First-principles data

Formula	Space group	Case	Functional	Remark	Result
tetragonal Sr2Zn3Al5	P-4m2	neutral zinc on the aluminum site (ZnAl) (site 2 of 4), 30-atom cell, from the pure elements	MACE-MPA-0 (machine-learned potential)	-	defect formation energy 0.0 eV
monoclinic In2PAs	Cm	-	HSE06	-	energy of formation -0.3 eV per atom
trigonal Hf2NbIr9	P-3m1	-	HSE06	-	computed band gap 0.0 eV
tetragonal Ti2Pt9Ge	P4/mmm	neutral platinum vacancy (VPt) (site 3 of 4), 24-atom cell, from the pure elements	SCAN	doubtful: it includes the strain energy of another functional's geometry	defect formation energy 2.0 eV